DFT results

rev-vdW-DF2//r²SCAN+rVV10 predicts that the reaction O-H* + AsH3 → O-AsH2* + H2 on amorphous Si$_{2}$N$_{2}$O functionalized with NH$_{2}$ at 1.7/nm², OH at 3.4/nm² and NH at 3.4/nm² (1.18 nm² periodic slab model) (remark: r2SCAN+rVV10 missed its lab check on barriers; its edge-sharing tetrahedra may be unusually reactive; one patch of a glass that a learned potential made; the slab has a lower form) has a transition-state energy relative to the adsorbed state of 2.23 eV and a saddle-point energy relative to the isolated reactants of 1.96 eV.

r2SCAN meta-GGA predicts that a Zn atom (bonded to 4 O; 2.45 Å from the defect) at interstitial H (charge -1; as H on metal; nearest metals Zn at 1.7 Å, In at 2.0 Å, Zn at 2.4 Å, Ga at 3.2 Å and In at 3.2 Å) in amorphous InGaZnO_x (In/Ga/Zn molar ratio 4/2/3) (remark: such values missed their lab check; a learned potential made the glass; usually not the lowest form at this charge) has a ⁶⁷Zn NMR quadrupolar coupling parameter C_Q of 24.4 MHz and a quadrupolar asymmetry parameter η$_{Q}$ of 0.66.

r2SCAN meta-GGA gives interstitial C next to interstitial H in C in Fd-3m (charge +1, Cs symmetry, local vibrational mode: the highest of 6 found about its light atoms, mainly a stretch of C-H) a vibrational frequency in the harmonic approximation of 3797 cm^-1, an ω$_{harm}$ (defect H → D) of 2772 cm^-1 and a vibrational frequency in the harmonic approximation with the defect's C labelled as ¹³C rather than ¹²C of 3788 cm^-1.

r²SCAN+rVV10 gives the reaction Zn-O + H2O → Zn-OH + H-O of one molecule with one Zn-O bond in Zn$_{2}$SiO$_{4}$ (amorphous) (one reaction site selected for a low transition state, bond length 1.93 Å, 4 O on the attacked Zn, 1 Si and 2 Zn on the leaving O, angles to that bond at O of 107° and 117°) (remark: not checked against measurements; a learned potential made the glass; other bonds change too; the search is unsure in glasses with a metal) a pre-reaction complex (PRC) formation energy from the free gas molecule and the empty glass host of -1.11 eV.

PBE0-D3(BJ) gives the gas-phase reaction YCp2(NiPr2) → YCp2 + NiPr2 a r(Y-N), leaving ligand, reactant geometry of 2.183 Å, a Σ(Wiberg-Mayer bond orders) to the leaving ligand of 0.79, a relaxed stretching force constant of the bond being broken of 195 N/m, a Bader charge of the leaving ligand in the reactant of -0.70 e and a ΔE$_{elec}$ for dissociation into unrelaxed fragments of 364 kJ mol⁻¹.

r2SCAN meta-GGA predicts that La-doped antipolar orthorhombic Pbca Hf$_{0.5}$Zr$_{0.5}$O$_{2}$ with 6.25% La on the cation sites and 1.56% charge-compensating O vacancies on the O sites (zero external stress, random alloy modelled by one Hf$_{15}$Zr$_{15}$La$_{2}$O$_{63}$ SQS) (remark: not checked against measurements) has a smallest of the three pseudocubic lattice parameters of 5.055 Å, a pseudocubic lattice parameter b$_{pc}$, with a$_{pc}$ ≤ b$_{pc}$ ≤ c$_{pc}$ of 5.125 Å and a pseudocubic long-axis length of 5.279 Å.

r²SCAN+rVV10 gives the reaction Mg-O + H2O → Mg-OH + H-O of one molecule with one Mg-O bond in MgAl$_{2}$O$_{4}$ (amorphous) (at one 2.08 Å bond picked as typical, with the attacked Mg bonded to 5 O, and the leaving O to 1 Al and 3 Mg at angles of 89°, 109° and 128° to the bond, before the molecule comes) (remark: a learned potential made the glass) a Bader charge on the attacked Mg atom of 1.69 e and a Bader charge q(O) of the leaving atom of -1.64 e.

r2SCAN meta-GGA predicts that Mn substituting for In at an IDB*-type inversion domain boundary on (10$\bar{1}$0) in In1 N1 in P6$_{3}$mc (charge state -1) (remark: the charge may not stay on the guest) has a m_Mn at the fault-plane nearest site of 4.16 Bohr magnetons and a magnetic moment of Mn far from the fault of 4.20 Bohr magnetons.

rev-vdW-DF2 predicts that the Pd(100) slab with a single Zn-for-Pd substitution at 1.9 Å depth (remark: this method missed its lab check on pure metals) has an E$_{sub}$ (Zn replacing Pd, solid Zn and Pd as references) of -1.53 eV and an E$_{segr}$ from a like site at 3.9 Å depth to this site (negative if exothermic) of -0.05 eV.

r2SCAN meta-GGA gives GaAs (F-43m) with Te on 3.7% of the As sites (8.1×10²⁰ cm⁻³) (periodic array of neutral dopants, at the undoped r2SCAN lattice, no spin-orbit coupling) (remark: the same calculation in HSE06 missed its lab check; the sampled k-points may miss some valleys) a height of the Fermi level above the valence band top of 1.706 eV, a doping-induced increase in optical bandgap of 0.824 eV, an electron effective mass from the plasma frequency of 0.205 mₑ and an unscreened plasma frequency of 2.34 eV.

r²SCAN+rVV10 gives Pca2₁ ZrO$_{2}$ with 25% Ce on the cation sites (stress-free, one Zr$_{24}$Ce$_{8}$O$_{64}$ SQS, monodomain, 1 = long axis, 3 = polarization direction with fluorite as the nonpolar reference) (remark: not checked against measurements; the polar phase is strongly distorted) an e$_{31}$ of 0.32 C/m², an e$_{32}$ of -0.92 C/m², an e$_{15}$ of 0.04 C/m² and an e$_{24}$ of 0.86 C/m².

r²SCAN on r²SCAN+rVV10 geometries predicts that a free-standing (101) slab of polar orthorhombic (Pca21) ZrO$_{2}$ with 8 cation layers (P along c, 1 F⁻ added to the P+ surface and 1 H⁺ to the P− surface per 37 Å²) (remark: not checked against measurements) has a surface energy σ (mean of both faces, relative to the crystal and free HF at 0 K) of 1.09 J/m², an energy with respect to the bulk monoclinic (P21/c) phase and isolated HF at 0 K of 364.4 meV per cation, a ΔE$_{bulk}$ of the parent phase relative to the m-phase (P21/c) of 50.0 meV per cation and a total-energy change per pair of compensating surface charges, relative to the bare film, with HF consumed (negative if favored) of -3.769 eV.